r²SCAN+rVV10 predicts that perovskite CaTiO3:Pb (1 Pb_Ca per 8 f.u.) (no residual stress, S.G. Pm) (remark: not checked against measurements) has a mean bond length of Ca of 2.486 Å, a shortest bond of Ca of 2.332 Å, an effective coordination number of Ca of 7.9, a largest displacement of Ca from its ideal site of 0.28 Å, a mean bond length of Pb of 2.626 Å and a shortest bond of Pb of 2.441 Å.